Calculated properties

crystal & symmetry & case & functional & result \\
\hline
Na$_2$Mn$_2$As$_2$O$_7$(AsO$_4$) & No. 1 & element: Na & r2SCAN+U & binding energy averaged over all Na atoms in the crystal 3.64 eV atom⁻¹; V$_{avg}$ for 100% Na extraction 3.64 V; volume expansion on Na insertion, relative to the empty host 21.0 %; energy of the fully Na-extracted structure relative to competing phases 39 meV per atom; average voltage for full Na extraction 3.64 V \\
NaTi$_2$VO$_6$ & No. 12 & element: Na & r2SCAN+U & binding energy averaged over all Na atoms in the crystal 2.51 eV atom⁻¹; V$_{avg}$ for 100% Na extraction 2.51 V; volume expansion on Na insertion, relative to the empty host 3.8 %; energy of the fully Na-extracted structure relative to competing phases 56 meV per atom; maximum lattice strain upon complete sodium deintercalation 2.1 % \\